tetragonal LaCu₂BiO₂S₂ [P4mm, no. 99] was studied in DFT-LDA, where its mean atomic volume equals 15.6 Å^3/atom.